{"compound": "LaPd", "space_group": "Cmcm, orthorhombic", "method": "DFT-r2SCAN", "r2SCAN London penetration depth λ_L in the clean limit, including any SOC correction [nm]": 49, "clean-limit coherence length (r2SCAN, with any SOC correction) [nm]": 1704, "electron–phonon coupling constant times mean square phonon energy [meV²]": 39.1, "r2SCAN logarithmically averaged phonon energy ħω_log, with the spin-orbit coupling correction if any [meV]": 8.0}
{"compound": "pyrochlore Lu2Ti2O7", "space_group": "Fd-3m", "method": "r2SCANh", "theoretical VBM–CBM gap [eV]": 4.05}
{"compound": "Li4CdIn3", "space_group": "Im-3m, cubic", "method": "r2SCAN+rVV10", "volume [Å^3/atom]": 18.4}
{"compound": "ordered In0.25Al0.75As", "space_group": "P-43m, cubic", "method": "r2SCANh", "E_form [eV per atom]": -0.59}
{"compound": "chalcopyrite MgSnAs2", "method": "DFT-HSE06", "assured HSE06 hole DOS effective mass [m0]": 0.46}
{"compound": "CaY2Se2S2", "space_group": "Pnma, orthorhombic", "method": "r2SCAN+rVV10", "magnetic moment per atom [Bohr magnetons per atom]": 0.00}
{"compound": "BaRh3Ga2", "space_group": "P6/mmm, hexagonal", "system": "(11-21) slab", "method": "DFT-r2SCAN", "work function φ [eV]": 3.62}
{"compound": "Al2Te3", "space_group": "Cc, monoclinic", "method": "DFT-HSE06", "magnetic moment per atom [Bohr magnetons per atom]": 0.00}
{"compound": "DyMnFe", "space_group": "Imma, orthorhombic", "system": "(001) slab", "method": "DFT-r2SCAN", "γ_surf [J m-2]": 1.53}
{"compound": "K2CoV2O7", "space_group": "P-421m, tetragonal", "method": "HSE06, on the structure from r2SCAN+U, of the electrons alone, at long wavelengths", "birefringence Δn": 0.188, "refractive index (RI)": 1.726}
{"compound": "La3BiS6", "space_group": "R-3, rhombohedral", "method": "DFT-HSE06", "theoretical VBM–CBM gap [eV]": 3.09}
{"compound": "Na3AlAs2", "space_group": "Ibam, orthorhombic", "method": "DFT-r2SCAN", "modulus of rigidity [GPa]": 15, "Young's modulus (Y) [GPa]": 38}
{"compound": "Sc3IrZn2", "space_group": "P-3m1, trigonal", "system": "(01-11) slab", "method": "DFT-r2SCAN", "γ_surf [J m-2]": 1.55}
{"compound": "NaHf3S6", "space_group": "C2/m", "method": "r2SCAN+rVV10", "E_form [eV per atom]": -1.79}
{"compound": "enargite-type Cu3PS4", "method": "DFT-PBEsol", "density [g/cc]": 4.34, "E_hull (compound itself excluded from the hull) [meV/atom]": -67}
{"compound": "AgIn3Sb2Te2", "space_group": "P-4m2", "method": "r2SCAN+rVV10", "magnetic moment per atom [Bohr magnetons per atom]": 0.00}